First-principles data

A 2D sheet of BiSbSe3 [R3m, #160] (3 layers) was studied in DFT (LDA) (remark: doubtful), where its E_vac − E_VBM equals 5.54 eV.

Within DFT (LDA), a (010)-oriented surface of InGaAlP3 [Cm, #8] (3.9 Å film) is found to have an E_vac − E_VBM of 5.89 eV.

Within PBE+D3(BJ), a sheet of In6Te2SSe3 (remark: doubtful) is found to have an E_vac − E_VBM of 5.67 eV.

Within revPBE, a (010)-oriented surface of ordered Ge0.25Si0.75 [Imm2, #44] (19.2 Å film, hydrogen-capped) is found to have an E_vac − E_VBM of 4.38 eV.

A (11-20)-oriented surface of ordered HgSe0.5Te0.5 [R3m, #160] (4.5 Å film) was studied in DFT-PBEsol, where its E_vac − E_VBM equals 5.16 eV.

A (100)-oriented surface of In3P2Sb [I-4m2, #119] (6.5 Å film) was studied in HSE06+D3(BJ), where its E_vac − E_VBM equals 5.04 eV.

Within DFT (LDA), a (010)-oriented surface of ordered Ge0.125Si0.875 [Cmm2, #35] (9.5 Å film, hydrogen-capped) is found to have an E_vac − E_VBM of 4.72 eV.

A 2D sheet of ordered Hf0.5Ti0.5S2 [P2/m, #10] (2 layers) was studied in PBE+D3(BJ), where its E_vac − E_VBM equals 6.00 eV.